| Crystal | Case | Functional | Remark | Result |
|---|---|---|---|---|
| α-quartz silica | nearest-neighbor P_{Si}–H_{i} pair, net spin 0 μB at charge 0 and 1 μB at charge -1 | HISS | one charge is never the lowest (negative U) | ΔQ (0/-1) 5.80 amu^½ Å; peak atomic displacement for the 0/-1 charge-state pair 0.66 Å |
| monoclinic hafnium oxide | nearest-neighbor S_{O}–S_{O} pair, charge +1, spin 1/2, on the O site with 3 Hf at a mean 2.08 Å and the O site with 3 Hf at a mean 2.08 Å, about C1 symmetry, nucleus: Hf with 6 O at 2.04 to 2.26 Å and 1 S at 2.60 Å, 2.6 Å from the atom with the most spin | DD-PBE0 on HSE06 geometries | this charge is never the stable one; the isotropic part lacks core polarization | isotropic component of the ¹⁷⁷Hf hyperfine tensor -6.55 MHz; dipolar ¹⁷⁷Hf hyperfine coupling constant T (A∥ = a_iso + 2T) -0.30 MHz |